- Ag2HgSnSTe3 (Cm): PET-OMat-S (machine-learned potential) bulk elastic modulus 37 GPa